tetragonal Pt$_6$VTi (P4/mmm, #123) by r2SCAN meta-GGA -> theoretical band gap including spin-orbit coupling 0.00 eV
monoclinic Au$_4$AgHf (C2/m, #12) by r2SCAN meta-GGA -> theoretical band gap including spin-orbit coupling 0.00 eV
Ba2AgAu4Ge3 (P-4m2) by r2SCAN meta-GGA -> theoretical band gap including spin-orbit coupling 0.00 eV
tetragonal CdHg$_2$Ti (P4/mmm, #123) by r2SCAN meta-GGA -> theoretical band gap including spin-orbit coupling 0.00 eV
orthorhombic PtPdNb$_{14}$ (Cmmm, #65) by r2SCAN meta-GGA -> theoretical band gap including spin-orbit coupling 0.00 eV
Cm(NO3)(SO4)·3H2O (P21/m) by r²SCAN+rVV10 -> theoretical band gap including spin-orbit coupling 2.68 eV
Rb7Au4H (C2/m) by r2SCAN meta-GGA -> theoretical band gap including spin-orbit coupling 0.00 eV
monoclinic Ta$_2$Ti$_4$C$_3$As$_3$ (C2/c, #15) by r2SCAN meta-GGA -> theoretical band gap including spin-orbit coupling 0.00 eV
orthorhombic GaPtCa (Pnma, #62) by r2SCAN meta-GGA -> theoretical band gap including spin-orbit coupling 0.00 eV
monoclinic PtPdSe$_4$ (C2/m, #12) by HSE06 hybrid DFT -> theoretical band gap including spin-orbit coupling 0.00 eV
cubic PtPd$_{12}$La$_4$ (Im$\bar{3}$m, #229) by r2SCAN meta-GGA -> theoretical band gap including spin-orbit coupling 0.00 eV
orthorhombic Rh$_5$Hf$_2$As (Pbam, #55) by HSE06 hybrid DFT -> theoretical band gap including spin-orbit coupling 0.00 eV
monoclinic UCu$_2$Li$_2$Te$_4$ (C2/m, #12) by r²SCAN+rVV10 -> theoretical band gap including spin-orbit coupling 0.00 eV
monoclinic SrSb$_5$ (C2/m, #12) by r²SCAN+rVV10 -> theoretical band gap including spin-orbit coupling 0.00 eV
monoclinic Zn$_6$Pt$_2$Mn (C2/m, #12) by r2SCAN meta-GGA -> theoretical band gap including spin-orbit coupling 0.00 eV
RhPt9Cu2 (P4/mmm) by r2SCAN meta-GGA -> theoretical band gap including spin-orbit coupling 0.00 eV
orthorhombic SnAgLa (Pnma, #62) by HSE06 hybrid DFT -> theoretical band gap including spin-orbit coupling 0.00 eV
orthorhombic Sn$_8$AuCa$_4$ (Pmm2, #25) by r2SCAN meta-GGA -> theoretical band gap including spin-orbit coupling 0.00 eV
orthorhombic AgRa$_2$O$_3$ (Immm, #71) by r2SCAN meta-GGA -> theoretical band gap including spin-orbit coupling 0.00 eV
monoclinic AlBiS$_2$ (P2/c, #13) by HSE06 hybrid DFT -> theoretical band gap including spin-orbit coupling 0.00 eV
tetragonal AlTa$_4$B (P4/mcc, #124) by r2SCAN meta-GGA -> theoretical band gap including spin-orbit coupling 0.00 eV
hexagonal SnRh$_3$CaSi (P$\bar{6}$m2, #187) by r2SCAN meta-GGA -> theoretical band gap including spin-orbit coupling 0.00 eV
orthorhombic Al$_6$Ga$_2$Pt (Immm, #71) by r2SCAN meta-GGA -> theoretical band gap including spin-orbit coupling 0.00 eV
hexagonal IrLa$_6$Te$_2$ (P$\bar{6}$2m, #189) by r²SCAN+rVV10 -> theoretical band gap including spin-orbit coupling 0.00 eV